Simulation summary

Formula & System & Functional & Remark & Contrib. of named motion to band [%] \\
\hline
α-cristobalite SiO2(101) with 4.9 single silanols per nm² & band of the skeletal bend at Hf bonded to three Cl and two O (mixed with the torsion of OH bonded to Si; Hf-O stretch of OH bonded to two Hf; one mode per cell) at the reacting site after the step Hf-O-H* + HfCl4 → Hf-O-HfCl3* + HCl (earlier: HfCl4 binds at O-H and loses Cl as HCl, then H2O replaces the grafted group's Cl with OH, releasing HCl (three times)), 1.6 nm² cell & r²SCAN+rVV10 & the product may have lower forms & 25 \\